First-principles data

Within HISS, interstitial H near the interface of amorphous HfO2 on amorphous In2O3 (3.4 Å into the amorphous HfO2 from interface 1, bonded to 1 O at charge +1, bonded to 2 Hf at charge -1) (remark: one site in one model; one charge is only metastable; not converged with the cell's size; its depth differs with its charge; the same calculation in HSE06 missed its lab check) is found to have a +1/-1 trap level above the valence band edge of amorphous In₂O₃ of 3.72 eV.